Task: estimate the r²SCAN result for Ir2CaAs2 in I4/mmm, tetragonal (using the SrIr2As2 cell parameters).
Answer: mean density of states in a window of roughly ±0.2 eV centred on E_F 0.395 states/eV per atom

Task: estimate the HISS result for Ag2CdGeSe2Te2 in C2.
Answer: computed E_g 1.13 eV

Task: estimate the r²SCAN result for GaCdSbSe in R3m, rhombohedral.
Answer: enthalpy of formation -0.48 eV/atom

Q: What does r²SCAN give for Al3GaSb3As in Pm, monoclinic?
A: The longitudinal wave velocity of the polycrystalline aggregate is 4.882 km s⁻¹, the S-wave velocity of the polycrystalline material is 2.814 km s⁻¹ and the θ_D^el is 307.5 K.

Task: estimate the optPBE-vdW result for AgPtCa6 in Amm2, orthorhombic.
Answer: enthalpy of formation -0.44 eV/atom

Task: estimate the HSE result for Sc2TiS4 in Cmmm (on the lattice of Sc2HfS4).
Answer: magnetization M 0.18 μB/atom

Task: estimate the GFN1-xTB (tight binding) result for SiGe in P63mc, hexagonal ((10-10) biaxial strain, ε = -0.5%).
Answer: computed E_g 0.40 eV
In experiments on Si0.5Ge0.5 (alloy, amorphous), the optical gap is 1.43 eV (film, hydrogenated a-Si,Ge:H, about 50 at.% Ge, magnetron sputtered, Tauc plot).

Task: estimate the PET-OMat-S (machine-learned potential) result for WV2HfO10 in P4, tetragonal.
Answer: stiffness matrix element C44 33.38 GPa, VRH Poisson's ratio 0.291, longitudinal wave velocity of the polycrystalline aggregate 5.596 km s⁻¹, S-wave velocity of the polycrystalline material 3.038 km s⁻¹ and θ_D^el 418.9 K

Q: What does vdW-DF-C09 give for Zn2Pt in P-3m1, trigonal (remark: without LO-TO splitting)?
A: The highest phonon wavenumber at q = 0 (without LO–TO splitting) is 192 1/cm.

Q: What does MGGAC give for SnHgS2 in P3m1 (+0.5% uniaxial strain along [11-20]) (remark: doubtful: the gap is so narrow that the bands may be crossed or inverted)?
A: The computed E_g is 0.10 eV.

Q: What does r²SCAN give for Al5CuW2 in P4/mmm, tetragonal (remark: doubtful)?
A: The intrinsic resistivity at 300 K is 20.5 μΩ·cm.

Q: What does HSE give for Al2Mo in Cmmm, orthorhombic?
A: The computed E_g is 0.00 eV.
As measured, Al2Mo (phase not stated) has a band gap of 0 eV (metallic, no gap).

Task: estimate the GGA-PBEsol result for AlRu3Ti2 in Cmmm, orthorhombic.
Answer: average volume per atom 13.8 Å3/atom

Q: What does GGA-PBEsol give for Ni2SmP2 in Fmmm, orthorhombic?
A: The distance from nickel to the furthest atom in its first coordination sphere is 2.260 Å.

Q: What does HSE give for AlZnAgSe3 in Cm, monoclinic?
A: The computed E_g is 1.62 eV.

Task: estimate the GGA-PBEsol result for Ba4GeS5 in I4, tetragonal.
Answer: mass density 4.356 g cm⁻³, mean nearest-neighbour distance 2.885 Å, lattice parameter along the a axis 9.742 Å, length of lattice vector c 6.284 Å and ⟨d⟩ from the Ba site to its 6 NNs 3.135 Å

Q: What does PBEsol+D3 give for Zn2BeSe3 in P3m1, trigonal (using the BeZn2S3 cell parameters)?
A: The computed E_g is 2.16 eV.

Q: What does N12 give for AuAg4In in P2/m?
A: The mean density of states in a window of roughly ±0.4 eV centred on E_F is 0.308 states/eV per atom.

Task: estimate the HSE result for BiYK2S4 in P2/m, monoclinic.
Answer: computed E_g 2.81 eV

Q: What does r²SCAN give for Al5Ga3As4P4 in R3m, rhombohedral?
A: The average electron effective mass is 0.35 m₀.

Task: estimate the r²SCAN result for PtSr2O4 in Cmmm, orthorhombic.
Answer: average electron effective mass 1.71 m₀

Task: estimate the HISS+SOC result for CuNiTe in F-43m, cubic ((001) biaxial strain, ε = -1%).
Answer: mean density of states in a window of roughly ±0.2 eV centred on E_F 0.361 states/eV per atom, mean magnitude of the group velocity on the Fermi surface 8.235 10⁵ m/s, E(ε) − E(0) 0.647 meV atom⁻¹ and mean in-plane normal stress in the tension-positive convention -0.741 GPa

Q: What does r²SCAN give for BiAgFr2Br3Cl3 in Fmm2, orthorhombic?
A: The mass density is 5.345 g cm⁻³, the mean nearest-neighbour distance is 2.984 Å, the lattice parameter along the a axis is 10.92 Å, the cell length b is 11.34 Å, the length of lattice vector c is 11.13 Å and the average bond length from Cl to its 2 closest atoms is 2.726 Å.

Task: estimate the r²SCAN result for Sn2Ca2SrBa in Pmn21, orthorhombic.
Answer: enthalpy of formation -0.82 eV/atom

Task: estimate the TPSS result for CsRbK2Br4 in P2/m (remark: doubtful).
Answer: hole eff. mass (directional harmonic avg.) 1.671 m₀

Q: What does GGA-PBEsol give for Sc2MgCAs in P4/mmm, tetragonal?
A: The compression modulus is 102 GPa.

Task: estimate the PET-OMat-S (machine-learned potential) result for AlB4P4Sb in I-4, tetragonal.
Answer: frequency of the lowest Γ-point optical mode (negative values denote imaginary frequencies) 187.8 1/cm, κ_l,avg (300 K) 65.68 W m-1 K-1, in-plane (⊥ c) lattice thermal conductivity at 300 K 65.31 W m-1 K-1, lattice contribution to the c-axis thermal conductivity at 300 K 66.43 W m-1 K-1 and isotopically pure lattice thermal conductivity κ_pure at 300 K, averaged over x, y and z 68.92 W m-1 K-1

Task: estimate the GGA-PBEsol result for AlNiMnW in F-43m, cubic (+1.5% shear deformation between [001] and [110]).
Answer: frequency of the lowest Γ-point optical mode (negative values denote imaginary frequencies) 178.9 1/cm

Q: What does SOGGA give for HgCu2SiSTe2Se in Cm, monoclinic (+2.4% shear deformation between [001] and [010])?
A: The frequency of the lowest Γ-point optical mode (negative values denote imaginary frequencies) is 20.84 1/cm.

Q: What does GGA-PBEsol give for NbBiPb2O6 in P4/mmm, tetragonal (remark: without LO-TO splitting)?
A: The highest phonon wavenumber at q = 0 (without LO–TO splitting) is 703 1/cm.

Task: estimate the r²SCAN result for IrNiCu in P3m1 (on the lattice of CoNiCu).
Answer: frequency of the lowest Γ-point optical mode (negative values denote imaginary frequencies) 113.7 1/cm

Q: What does PET-MAD-S 1.6 (machine-learned potential) give for Cs2CaI2Cl2 in I4/mmm?
A: The compression modulus is 13 GPa.